Simulation summary

rock salt Al0.75Sc0.25N with P on 4.17% of the anion sites, stress-free, Al36Sc12P2N46 SQS supercell, one configuration
functional: r2SCAN+rVV10
ECN of P: 5.9
mean bond length around P: 2.314 angstrom